Simulation summary

| formula | space group | system | method | remark | result |
|---|---|---|---|---|---|
| CuAu₃Sc₄ | P4/mmm, No. 123 | +1.5% (001) biaxial strain, out-of-plane dimension fixed | r2SCAN | - | avg. NN distance rNN 2.923 Å; shortest Cu–neighbor distance in the first coordination shell 2.880 Å; longest Cu bond length in the first coordination shell 2.880 Å |
| MgLa2Zn3 | P4/mmm | +1.5% shear strain between [110] and [001] | r2SCAN | - | avg. NN distance rNN 3.037 Å; shortest Mg–neighbor distance in the first coordination shell 2.870 Å; longest Mg bond length in the first coordination shell 2.912 Å |
| α-WLa₂O₆ | - | -2.25% (001) biaxial strain, out-of-plane dimension fixed | r2SCAN | - | avg. NN distance rNN 2.006 Å; shortest O–neighbor distance in the first coordination shell 1.767 Å; longest O bond length in the first coordination shell 2.602 Å |
| AgMnSc₂C | P4/mmm, No. 123 | under +1.5% shear between [001] and [110] | r2SCAN | - | avg. NN distance rNN 2.294 Å; shortest Mn–neighbor distance in the first coordination shell 1.950 Å; longest Mn bond length in the first coordination shell 1.950 Å |
| MoCa₂O₅ | C2, No. 5 | -2.25% (001) biaxial strain, out-of-plane dimension fixed | HSE06 | - | avg. NN distance rNN 1.935 Å; shortest Ca–neighbor distance in the first coordination shell 2.247 Å; longest Ca bond length in the first coordination shell 2.590 Å |
| AgPd₂Ge | P4/mmm, No. 123 | constrained to the Pd₂AgSn lattice | PBEsol | - | avg. NN distance rNN 2.809 Å; avg. NN distance at the Ge site (12 neighbors) 2.854 Å |
| V₄SSe₆Te | Cm, No. 8 | constrained to the Mo₄SSe₆Te lattice | r²SCAN+D3(BJ) | - | avg. NN distance rNN 2.464 Å; avg. NN distance at the V site (6 neighbors) 2.495 Å |
| Al₂PdPt₃Y₂ | P3m1, No. 156 | ε = -1.5% along [0001], all other strain components zero | r2SCAN | - | avg. NN distance rNN 2.676 Å; shortest Pd–neighbor distance in the first coordination shell 2.623 Å; longest Pd bond length in the first coordination shell 3.040 Å |
| AuIF₆ | Fm-3m, No. 225 | - | PBEsol | doubtful | avg. NN distance rNN 2.062 Å |
| Sn₂CuTe₃ | Immm, No. 71 | ε = +3.6% along [100], all other strain components zero | r2SCAN | - | avg. NN distance rNN 2.990 Å; shortest Sn–neighbor distance in the first coordination shell 3.107 Å; longest Sn bond length in the first coordination shell 3.167 Å |
| Ga2Al3P5 | Cm | on the lattice of Ga2Al3As5 | HSE06 | - | avg. NN distance rNN 2.456 Å; avg. NN distance at the P site (4 neighbors) 2.458 Å |
| Ti₂SiCrC₄ | P3m1, No. 156 | constrained to the Ti₂SiMoC₄ lattice | r2SCAN | - | avg. NN distance rNN 1.972 Å; avg. NN distance at the Cr site (4 neighbors) 1.962 Å |
| Mg₂Ge₃ZnO₆ | Pm, No. 6 | constrained to the Mg₂Sn₃ZnO₆ lattice | r²SCAN+rVV10 | - | avg. NN distance rNN 1.974 Å; avg. NN distance at the Ge site (4 neighbors) 2.062 Å |
| Ni₄VHf | Pmmn, No. 59 | constrained to the VMoNi₄ lattice | r2SCAN | - | avg. NN distance rNN 2.437 Å; avg. NN distance at the Hf site (12 neighbors) 2.572 Å |
| Ni2CuSn | Amm2 | on the lattice of Ni2AgSn | r2SCAN | - | avg. NN distance rNN 2.615 Å; avg. NN distance at the Cu site (12 neighbors) 2.742 Å |
| AsN₂F₅ | Immm, No. 71 | - | HSE06+D3 | doubtful: two programs disagree under rev-vdW-DF2 | avg. NN distance rNN 1.572 Å; b-axis length 8.001 Å; lattice parameter c 8.551 Å; avg. NN distance at the As site (6 neighbors) 1.760 Å |
| AuMo₄GeC₂ | P-6m2, No. 187 | ε = -2.4% along [11-20], all other strain components zero | r2SCAN | - | avg. NN distance rNN 2.253 Å; shortest Au–neighbor distance in the first coordination shell 2.877 Å; longest Au bond length in the first coordination shell 3.111 Å |
| Co2Al3Ni3 | Pm | on the lattice of Co2Pd3Ni3 | r2SCAN | - | avg. NN distance rNN 2.485 Å; avg. NN distance at the Al site (12 neighbors) 2.628 Å |
| Mo₄Te₅S₃ | Cm, No. 8 | under +1.5% shear between [001] and [010] | r²SCAN+rVV10 | - | avg. NN distance rNN 2.532 Å; shortest Te–neighbor distance in the first coordination shell 2.693 Å; longest Te bond length in the first coordination shell 2.742 Å |
| Cu₉Ni | Cm, No. 8 | ε = -3% along [001], all other strain components zero | r2SCAN | - | avg. NN distance rNN 2.466 Å; shortest Cu–neighbor distance in the first coordination shell 2.458 Å; longest Cu bond length in the first coordination shell 2.571 Å |
| Ga₄P₂AsSb | P3m1, No. 156 | +3% (0001) biaxial strain, out-of-plane dimension fixed | r2SCAN | - | avg. NN distance rNN 2.450 Å; shortest P–neighbor distance in the first coordination shell 2.378 Å; longest P bond length in the first coordination shell 2.486 Å |
| PdK₂Se₂ | Cmc2₁, No. 36 | constrained to the K₂PdS₂ lattice | r2SCAN | - | avg. NN distance rNN 2.734 Å; avg. NN distance at the Se site (2 neighbors) 2.457 Å |
| IrY₄Se₃ | Cmmm, No. 65 | constrained to the Y₄IrS₃ lattice | r2SCAN | - | avg. NN distance rNN 2.766 Å; avg. NN distance at the Se site (6 neighbors) 2.849 Å |
| ZnNiFe₂C | P4/mmm, No. 123 | ↑↑↓ spin order | PBEsol | - | avg. NN distance rNN 2.013 Å |
| rhombohedral graphite (carbon) | R-3m, No. 166 | ε = +1% along [11-20], all other strain components zero | r²SCAN+rVV10 | - | avg. NN distance rNN 1.421 Å; shortest C–neighbor distance in the first coordination shell 1.421 Å; longest C bond length in the first coordination shell 1.428 Å |
| Hf2Ga3 | Cmcm | - | r2SCAN | doubtful: two programs disagree under PBEsol | avg. NN distance rNN 2.551 Å; unit-cell edge length a 3.650 Å; b-axis length 24.51 Å; lattice parameter c 3.949 Å; average Ga-site bond length (first coordination sphere) 2.377 Å |
| CoB2O4 | C2/c | spins 90° spiral | PBEsol | - | avg. NN distance rNN 1.543 Å |
| Ag₂Ba₃Sb₄ | C2/m, No. 12 | under +1.5% shear between [001] and [010] | r2SCAN | - | avg. NN distance rNN 3.033 Å; shortest Ba–neighbor distance in the first coordination shell 3.570 Å; longest Ba bond length in the first coordination shell 3.853 Å |
| AuCrSe₄ | P2/m, No. 10 | ↑↑↓ spin order | PBEsol | - | avg. NN distance rNN 2.479 Å |
| Al₅Ni₄Ru | P4/mmm, No. 123 | ε = +1.5% along [001], all other strain components zero | r2SCAN | - | avg. NN distance rNN 2.511 Å; shortest Ni–neighbor distance in the first coordination shell 2.498 Å; longest Ni bond length in the first coordination shell 2.931 Å |
| BaSrO2 | P-6m2 | +2% uniaxial strain along [11-20], other dimensions held | PBEsol | - | avg. NN distance rNN 2.611 Å; shortest O–neighbor distance in the first coordination shell 2.589 Å; longest O bond length in the first coordination shell 2.701 Å |
| SnTe₂ (tin ditelluride) | P6₃mc, No. 186 | -3% (0001) biaxial strain, out-of-plane dimension fixed | r²SCAN+rVV10 | - | avg. NN distance rNN 2.931 Å; shortest Sn–neighbor distance in the first coordination shell 2.928 Å; longest Sn bond length in the first coordination shell 2.938 Å |